Computed values

## Pt₂Rh₃Ir₂ [No. 12]
BEEF-vdW results
electronic density of states near the Fermi level (within about 0.4 eV): 1.477 states/eV per atom

## Co₃Ir₂ [No. 139]
GGA-PBEsol results
cell length a: 2.634 Å
unit-cell parameter c: 17.30 Å

## Ta5RhPt4 [P4/mmm], (101) surface, 8.3 Å film
GGA-PBEsol results
E_surf: 3.00 J m-2

## Sc₅SbSe₅, film, in (100) orientation,, thickness: approx. 12 Å, indexing: ordered cell
LDA results
electronic density of states near the Fermi level (within about 0.2 eV): 0.515 states/eV per atom

## Ge (germanium) [No. 164], Ti substitutional (Ti_Ge), site fraction 1/36
vdW-DF-cx results
remark: doubtful: it includes the strain energy of another functional's geometry
energy of substitution: 1.39 eV

## TiHf₂Se₄Te₂ [No. 12], 2D sheet, 2 monolayers
r²SCAN+D3(BJ) results
work function Φ: 5.16 eV

## AlGa₂MgCa(100) surface [No. 119], slab thickness = 4.2 Å
r²SCAN+rVV10 results
calculated energy band gap: 0.00 eV

## CoIr₂Ru, film, in (100) orientation,, ~8 Å thick ({110} of the parent tetragonal lattice)
HSE results
electronic density of states near the Fermi level (within about 0.2 eV): 0.639 states/eV per atom
spin polarization P close to the Fermi level: -17.91 %
largest single-site spin moment (m_max): 2.343 μ_B

## Al₃PdMg₃Ge₂(10-10) surface [No. 189], slab thickness = 11.7 Å
HSE results
work function Φ: 3.86 eV

## CuHfNS [R-3m], As substituting for S, 1 in 8
LDA results
remark: doubtful: it includes the strain energy of another functional's geometry
energy of substitution: 2.22 eV

## Ga3Al2PAs4 [Cm], (010) surface, 4.0 Å film
LDA results
E_vac − E_CBM: 3.92 eV

## SnGe₅Se₁₂ [No. 5]
WC results
remark: doubtful: it includes the strain energy of another functional's geometry
excess enthalpy over a mechanical mixture of Fdd2 GeSe₂ and Fdd2 SnSe₂: -3.381 meV atom⁻¹